{"formula": "V5GaB2", "sg": "I4/mcm, No. 140", "case": "neutral vacancy on the boron sublattice, 32-atom cell, μi = μi(pure element)", "xc": "SCAN+rVV10", "remark": "doubtful: it includes the strain energy of another functional's geometry", "energy of formation [eV]": 3.53}
{"formula": "ordered Ga0.5Al0.5Se0.5S0.5", "sg": "P3m1, No. 156", "case": "neutral sulfur self-interstitial, 36-atom cell, μi = μi(pure element)", "xc": "LDA", "remark": "doubtful: it includes the strain energy of another functional's geometry", "energy of formation [eV]": 1.03}
{"formula": "Mg2FeGa3", "sg": "P63/mmc", "case": "neutral Ga-on-Fe antisite, 36-atom cell, from the pure elements", "xc": "r2SCAN", "energy of formation [eV]": 0.07}
{"formula": "CsRbHgTe", "sg": "F-43m, No. 216", "case": "neutral vacancy on the mercury sublattice, 32-atom cell, μi = μi(pure element)", "xc": "HSE06", "remark": "doubtful: it includes the strain energy of another functional's geometry", "energy of formation [eV]": -0.07}
{"formula": "BSiPN4", "sg": "R3, No. 146", "case": "neutral silicon-on-phosphorus antisite, 49-atom cell, μi = μi(pure element)", "xc": "SevenNet-l3i5 (machine-learned potential)", "energy of formation [eV]": -0.17}
{"formula": "Ta2MoAlN2", "sg": "P4/nmm, No. 129", "case": "neutral vacancy on the tantalum sublattice (site 1 of 2), 48-atom cell, μi = μi(pure element)", "xc": "MS1", "remark": "doubtful: it includes the strain energy of another functional's geometry", "energy of formation [eV]": 2.28}
{"formula": "LaZrPd6", "sg": "P4/mmm, No. 123", "case": "neutral vacancy on the zirconium sublattice, 32-atom cell, μi = μi(pure element)", "xc": "PET-OMat-S (machine-learned potential)", "energy of formation [eV]": 4.28}
{"formula": "TaRu5", "sg": "C2/c", "case": "neutral Ru-on-Ta antisite, 36-atom cell, Ru-rich", "xc": "PBEsol", "energy of formation [eV]": 0.41}
{"formula": "Zr4N", "sg": "Pm-3m, No. 221", "case": "neutral vacancy on the zirconium sublattice (12-fold site), 40-atom supercell, N-rich conditions", "xc": "vdW-DF-C09", "remark": "doubtful: it includes the strain energy of another functional's geometry", "energy of formation [eV]": 1.54}
{"formula": "BaAlSiF", "sg": "P4/nmm, No. 129", "case": "neutral vacancy on the barium sublattice, 32-atom cell, μi = μi(pure element)", "xc": "PBEsol", "remark": "doubtful", "energy of formation [eV]": 4.68}
{"formula": "TiTaRuAl5", "sg": "P4/mmm, No. 123", "case": "neutral tantalum-on-aluminum antisite (next to 8 Al and 4 Ta), 32-atom cell, μi = μi(pure element)", "xc": "mBEEF", "remark": "doubtful: it includes the strain energy of another functional's geometry", "energy of formation [eV]": 0.02}
{"formula": "ordered Sc0.5In0.25Al0.25N", "sg": "Cmmm, No. 65", "case": "neutral vacancy on the nitrogen sublattice (next to 2 Al, 2 In and 2 Sc), 48-atom cell, μi = μi(pure element)", "xc": "r2SCAN", "energy of formation [eV]": 2.74}
{"formula": "CuRh2Sn2", "sg": "Pmma", "case": "neutral Rh vacancy (10-fold site), 30-atom cell, from the pure elements", "xc": "PBEsol", "energy of formation [eV]": 0.92}
{"formula": "NbWTi2C4", "sg": "R-3m", "case": "neutral W vacancy, 32-atom cell, from the pure elements", "xc": "AM05", "remark": "doubtful: it includes the strain energy of another functional's geometry", "energy of formation [eV]": 4.47}
{"formula": "Ru4IrNiAl6", "sg": "P4mm", "case": "neutral Ru vacancy (site 4 of 4), 48-atom cell, from the pure elements", "xc": "PBEsol", "energy of formation [eV]": 1.40}
{"formula": "InB5P3As3", "sg": "Cm", "case": "neutral B vacancy (site 2 of 5), 36-atom cell, from the pure elements", "xc": "HSE06", "remark": "doubtful: it includes the strain energy of another functional's geometry", "energy of formation [eV]": 0.22}
{"formula": "Pd5AgZn4", "sg": "P4/mmm", "case": "neutral Zn-on-Pd antisite (13-fold site), 40-atom cell, from the pure elements", "xc": "PBEsol", "energy of formation [eV]": 0.40}
{"formula": "ordered In0.75Al0.25P0.25Sb0.75", "sg": "Pmm2, No. 25", "case": "neutral antimony-on-indium antisite (site 3 of 3), 32-atom cell, μi = μi(pure element)", "xc": "PBEsol", "energy of formation [eV]": 1.48}
{"formula": "Y3Zr3TaN8", "sg": "R-3m, No. 166", "case": "neutral vacancy on the zirconium sublattice, 30-atom cell, μi = μi(pure element)", "xc": "r2SCAN+rVV10", "energy of formation [eV]": 7.01}
{"formula": "CaCu4Si3", "sg": "P4/mmm, No. 123", "case": "neutral vacancy on the copper sublattice, 32-atom cell, μi = μi(pure element)", "xc": "LDA", "remark": "doubtful: it includes the strain energy of another functional's geometry", "energy of formation [eV]": 1.39}
{"formula": "La2FeIr4Ge3", "sg": "P-4m2, No. 115", "case": "neutral interstitial argon, 30-atom cell, μi = μi(pure element)", "xc": "r2SCAN", "remark": "not the ground state", "energy of formation [eV]": 7.57}
{"formula": "TiMo5Al2", "sg": "P-4m2, No. 115", "case": "neutral aluminum-on-titanium antisite, 32-atom cell, μi = μi(pure element)", "xc": "N12", "remark": "doubtful: it includes the strain energy of another functional's geometry", "energy of formation [eV]": 1.00}
{"formula": "PdCr2Te4", "sg": "I4_1/amd, No. 141", "case": "neutral palladium-on-tellurium antisite, 28-atom cell, μi = μi(pure element)", "xc": "PET-OMat-S (machine-learned potential)", "energy of formation [eV]": 1.96}
{"formula": "MnSe2O5", "sg": "C2/c", "case": "neutral Mn vacancy, 32-atom cell, from the pure elements", "xc": "r2SCAN+rVV10", "energy of formation [eV]": 4.21}